Calculated properties

HSE06 run on alpha-aluminium oxide [No. 167], F atom occupying an O lattice site complexed with a Ga atom occupying an Al lattice site, charge 0, spin 1/2, about C1 symmetry, nucleus: O with 3 Al at 1.81 to 1.93 Å and 1 Ga at 2.25 Å, 2.25 Å from the atom with the most spin (remark: this charge is never the stable one) finished: isotropic ¹⁷O hyperfine constant A_iso = -76.2 MHz, anisotropic ¹⁷O hyperfine coupling constant b (A∥ = a + 2b) = -9.32 MHz, ¹⁷O quadrupole coupling constant = 2.47 MHz, electric field gradient asymmetry parameter = 0.71, N↑ − N↓ in the atom's Voronoi cell = 0.065 electrons, net s-electron spin within the atom's projector augmented-wave sphere = 0.008 electrons
RPBE//rev-vdW-DF2 run on Ti(cyclo[CCHCHCHCH]) on Ti5Si3(0001) (Ti/Si-terminated) (remark: the same calculation in rev-vdW-DF2 missed its lab check; the program warned about an electronic state) finished: energy of formation from Ti(s), CH4(g) and H2(g) = 5.41 eV
PBEsol on r²SCAN+rVV10 geometries run on short-circuited TiN(111)/Al0.67Sc0.33N(0001)/TiN(111) capacitor with a wurtzite film and Ti-terminated electrodes, 8 cation planes thick, ordered alloy with zigzag chains of the rarer cation, rock-salt TiN strained to fit the film, abrupt single-domain model, with Sc in place of all the outermost cations at its top interface (remark: not checked against measurements; the electrode is strained by up to 5.6%; carriers spilled into the film in r2SCAN+rVV10, so barriers and fields reflect a pinned band edge, not the interface; such voltages were far off in lab checks, mostly with the wrong sign) finished: top-minus-bottom electron barrier asymmetry at D = 0, expressed as a voltage = -0.63 V
r²SCAN with half a core hole run on a-In-Ga-O (cation ratio In:Ga = 1:2), O atom (neighbours Ga at 1.86 Å (which has 4 O), Ga at 1.86 Å (4 O), In at 2.19 Å (5 O); 3.72 Å from the defect) at an O vacancy (charge 0; the missing O was bonded to 1 In and 2 Ga; nearest metals Ga at 1.6 Å, In at 1.7 Å, Ga at 1.9 Å, Ga at 3.0 Å and Ga at 3.4 Å) (remark: such values missed their lab check; a learned potential made the glass) finished: shift in the O K-edge absorption threshold with respect to the same atom without the defect = 0.50 eV, shift of the intensity-weighted mean energy of the O K-edge absorption vs. the same atom with the defect absent = -0.05 eV
r²SCAN run on amorphous In-Ga-Zn oxide (In:Ga:Zn = 1:4:1), Ga atom (neighbours O at 1.78, 1.84 and 1.95 Å; nearest metal Zn at 2.56 Å; 1.5 Å from the defect) with the most spin in its sphere at an O vacancy with one H 3.7 Å away (charge 0; as H on metal; the missing O was bonded to 3 Ga; the metals nearest to the vacant site are Ga at 1.5 Å, Zn at 2.1 Å, Ga at 2.6 Å, Ga at 3.1 Å and In at 4.0 Å) (remark: a learned potential made the glass; this form is never the stable one in HSE06) finished: s-channel spin population in the atom's projector augmented-wave sphere = 0.064 electrons, p component of the local spin magnetization in the PAW sphere = 0.097 electrons, spin-up minus spin-down d occupation in the atom's PAW sphere = 0.019 electrons
r²SCAN on HSE06 geometries run on monoclinic hafnium dioxide [No. 14], F atom occupying an O lattice site complexed with a Zr atom occupying a Hf lattice site, charge 0, spin 1/2, on the O site with 3 Hf at a mean 2.08 Å, about C1 symmetry, nucleus: Hf with 7 O at 2.06 to 2.24 Å, 3.36 Å from the atom with the most spin (remark: hardly checked against measurements for such a metal; the isotropic part lacks core polarization) finished: A_iso(¹⁷⁷Hf) = -14.2 MHz, axial part (A∥ − A_iso)/2 of the ¹⁷⁷Hf hyperfine tensor = 2.13 MHz
r²SCAN run on P21/c monoclinic phase of Hf0.5Zr0.5O2 with Tm dopants at 6.25% of cation sites and charge-neutralizing O vacancies at 1.56% of sites, stress-free, one quasi-random Hf15Zr15Tm2O63 cell finished: mean static relative permittivity at constant strain = 18.4, lowest principal static dielectric constant at constant strain = 15.7, intermediate principal static dielectric constant at constant strain = 19.0, maximum principal static dielectric constant, strain-clamped = 20.6
HSE06 run on rutile SnO2 [P42/mnm], Sc on Sn's site, charge 0, spin 1/2, about Cs symmetry, nucleus: Sn with 6 O at 2.01 to 2.18 Å, 2.18 Å from the atom with the most spin (remark: the isotropic part lacks core polarization) finished: isotropic ¹¹⁹Sn hyperfine coupling constant A_iso = 101 MHz, axial component b of the tin-119 hyperfine tensor (A∥ = A_iso + 2b) = 5.49 MHz
transition-state theory on HSE06-D3(BJ)//r²SCAN+rVV10 run on α-cristobalite SiO2(101) with 4.9 single silanols per nm², reaction O-H* + SiF4 → O-SiF3* + HF (first ligand exchange), 1.63 nm² cell (remark: r2SCAN+rVV10 missed its lab check on barriers) finished: log10(k/s⁻¹) from the adsorbed state at 300 °C = 4.0, log10(k/s⁻¹) from the adsorbed state at 400 °C = 5.0
CCSD(T) with measured sublimation enthalpies run on reaction Ru(cod)(CO)3(g) + 9/16 chd(g) → Ru(s) + 0.9062 cod(g) + 15/16 C6H6(g) + 3/2 CO2(g), chd: 1,3-cyclohexadiene, cod: 1,5-cyclooctadiene finished: ΔH_r at 298 K = -0.93 eV
HSE06 run on Si dangling bond (backed by three O) with Sb in place of the Si near the interface of SiO2 on Si0.75Ge0.25(001) strained to Si, 3.6 Å into the amorphous SiO2 from interface 2 (remark: one site in one model; not checked against measurements) finished: passivation reaction energy (negative if exothermic) exchanging atoms with rhombohedral Sb and Si (Fermi level at mid-gap of Si0.75Ge0.25) = 1.47 eV
r²SCAN run on amorphous In-Zn oxide (In:Zn = 1:3), O atom (bonded to 2 In and 2 Zn; 2.75 Å from the defect) at an O vacancy with one H 3.7 Å away (charge -1; as H on metal; the missing O was bonded to 4 Zn; the metals nearest to the vacant site are Zn at 1.3 Å, Zn at 1.7 Å, Zn at 1.7 Å, Zn at 2.8 Å and In at 3.3 Å) (remark: such values missed their lab check; a learned potential made the glass; it may ionize in a larger cell; metals trap two of the electrons, and in HSE06 such forms are almost never as stable as charge +1; includes a lasting rearrangement of the glass) finished: ¹⁷O NMR quadrupolar coupling parameter C_Q = -1.87 MHz, quadrupolar asymmetry parameter η_Q = 0.57
optB88-vdW//rev-vdW-DF2 run on Mo(CH2CHCH2)Cp(CO)2 adsorbed on Mo(110) precovered with 9.1 O per nm², 1.75 nm² cell (remark: the same calculation in rev-vdW-DF2 missed its lab check on clean surfaces) finished: ΔE_ads (negative for stable adsorption) = -3.00 eV
DD-PBE0 on r²SCAN+rVV10 geometries run on rutile TiO2 with 1 Zn for Ti and 1 W for Ti in 16 formula units, lowest arrangement found, stress-free, space group Fmm2 (remark: not checked against measurements) finished: calculated band gap = 3.10 eV
r²SCAN run on a-InGaZnO (In:Ga:Zn = 3:1:1), O atom (bonded to 3 In and 1 Ga at 1.85 to 2.59 Å), defect-free, quenched sample 8 (remark: such values missed their lab check; a learned potential made the glass) finished: ¹⁷O NMR quadrupolar coupling parameter C_Q = 3.22 MHz, quadrupolar asymmetry parameter η_Q = 0.25
r²SCAN+rVV10 run on a shorted capacitor of polar (Pca21) ZrO2 (001) between Mo(110) electrodes, 8 cation planes thick, bcc Mo strained to fit the film, abrupt single-domain model, polarization counted from cubic fluorite, with 1/2 F added for each outermost cation at its top interface, polarized away from the top interface, planes counted from the interface that the polarization points away from (remark: not checked against measurements) finished: DOS at the Fermi level in cation layer 7 = 0.0079 per eV per cation, DOS at the Fermi level in cation layer 8 = 0.15 per eV per cation